First-principles data

We ran rev-vdW-DF2 on AlH(CH3) adsorbed on Al/Rh-terminated RhAl(110) precovered with 15.8 Al per nm² (1.01 nm² cell) (remark: this method missed its lab check on clean surfaces; the surface itself rearranges; an adsorbed state may be short-lived) and found that its formation energy relative to Al(s) and CH<sub>4</sub>(g) is 0.06 eV.

We ran hybrid DFT (HSE06) on interstitial H near the interface of Al2O3 on cation-terminated In0.5Ga0.5As(001) (0.4 Å into the amorphous Al2O3 from interface 1, the upper cation-terminated (001) face of In0.5Ga0.5As against Al2O3, bonded to 1 O at charge +1, bonded to 1 In at charge -1, Fermi level at the VBM of In0.5Ga0.5As, against H2 molecules) (remark: one site in one model; includes a wider rearrangement of the stack; not converged with the cell's size; not checked against measurements) and found that its defect formation energy E<sub>f</sub> for q = -1 is 1.59 eV.

When CN adsorbed on Ni-terminated δ-Ni2Si(100) (axes b < a < c) precovered with 7.6 Si per nm² (1.05 nm² cell) is calculated with optB88-vdW//rev-vdW-DF2 (remark: the same calculation in rev-vdW-DF2 missed its lab check on clean surfaces), the ΔE<sub>f</sub> (vs. CH<sub>4</sub>(g), NH<sub>3</sub>(g), H<sub>2</sub>(g)) is 2.49 eV and the change in adsorption energy relative to the clean surface (positive = weaker binding) is 0.61 eV.

When Ir(cyclo[CH2CHCHCHCHCH])(MeCp) adsorbed on Ir(100) is calculated with rev-vdW-DF2 (remark: this method missed its lab check; a bond is so stretched that an adsorbate may be little more than its pieces; an adsorbate's ring lies on the surface, and has nearly left its metal), the E<sub>form</sub> (ref. Ir(s), CH<sub>4</sub>(g), H<sub>2</sub>(g)) is 8.37 eV.